Simulation summary

indium gallium zinc oxide (space group R3m), Sb replacing In, ordered structure, +2 charge state, defect concentration 1×10²⁰ cm⁻³, electron-phonon scattering neglected
functional: HSE06 (partly with r2SCAN force constants) + T-matrix and Boltzmann transport
remark: the same calculation in r2SCAN missed its lab check on dopants that give free carriers; the defect's scattering is probably a little low; the real, disordered material conducts heat much less well
lattice thermal conductivity at 300 K (perpendicular to c): 25.4 W/(m K)
lattice thermal conductivity at 300 K (along c): 18.3 W/(m K)

β-silicon nitride, directionally averaged
functional: HSE06 (partly with r2SCAN force constants) + Boltzmann transport (3- and 4-phonon scattering)
remark: the same calculation in r2SCAN missed its lab check; this method makes the pure crystal's conductivity far too high
lattice thermal conductivity at 300 K (isotopically pure): 215 W/(m K)